First-principles data

With r2SCAN, we obtain for the (010) face of Si$_{15}$O$_{8}$N$_{14}$ (space group Pc) a VBM depth below vacuum of 6.7 eV.
Calculations on the (11$\bar{2}$2) face of ThTc$_{3}$B$_{2}$ (space group P6/mmm) with r2SCAN yield a work function Φ of 3.8 eV.
Calculations on Pb$_{3}$Ir$_{2}$S$_{3}$ (space group R$\bar{3}$) with r²SCAN+rVV10 yield a total magnetic moment per atom of 0.0 μB per atom.
Calculations on MoCuSi (space group P4/nmm) with r2SCAN yield a calculated bandgap of 0.0 eV.
With derived from HSE06, and from the study of self-trapping (r²SCAN, with the carrier's self-interaction removed), with any spin-orbit correction, we obtain for Cs$_{4}$NaSnWO$_{3}$F$_{9}$ (space group P2$_{1}$/m) a calculated bandgap with any SOC correction, minus the depth of the electron polaron level of 1.52 eV.
Calculations on KSc$_{3}$O$_{5}$ (space group Pnma) with r²SCAN+rVV10 yield a ΔH$_{f}$ of -3.5 eV atom⁻¹.
Calculations on MgZnTe$_{2}$ (space group Pna2$_{1}$) with HSE06 yield a calculated minimum vertical gap between the valence and conduction bands of 2.77 eV and a calculated energy gap including spin-orbit interaction of 2.48 eV.
With r2SCAN, we obtain for Tm$_{3}$Pt$_{3}$Ga$_{8}$ (space group Immm) (remark: 4f moments left out) a total magnetic moment per atom of 0.0 μB per atom.
Calculations on Lu$_{2}$Bi$_{2}$Te$_{2}$O$_{9}$Cl$_{2}$ (space group P1) with r²SCAN+U yield a total magnetic moment per atom of 0.0 μB per atom.
Calculations on Ba7Ca8SnO16 (space group Pmn21) (compare: mixture) with PBEsol against the same mixture relaxed again yield an E(compound) − E(competing-phase mixture) in PBEsol of 75 meV per atom.
Calculations on germanium (Ge) (space group C2/m) with r²SCAN+rVV10, for its lowest face yield a specific surface energy of 0.76 J m⁻² and a work function of 4.53 eV. In experiments on Ge (Fd-3m), the work function is 4.4 eV (clean surface).
With r²SCAN+rVV10, we obtain for orthorhombic CsMgH$_{3}$ a shear modulus of elasticity of 18 GPa and an elastic modulus (E) of 42 GPa.